Computed values

formula  case  functional  remark  adsorption energy of the intact molecule, negative when bound [eV]
chlorine-passivated Si₀.₅Ge₀.₅(100)-(2×1) surface with a single Cl on every dimer atom  GeCl4 adsorbed, cell footprint 1.22 nm²  ωB97M-V//r²SCAN+rVV10  not checked against measurements; one random arrangement of the alloy  -0.34